{"compound": "B guest atoms at the symmetric (11-22)[1-100] tilt boundary of hcp Ru", "system": "interstitial, 1.06 solute atoms per nm²", "method": "r2SCAN", "minimum B–Ru separation [Å]": 2.09, "net Bader charge of the B solute atom [e]": -0.12, "Δδn (normal expansion, relative to clean GB) [Å]": 0.04}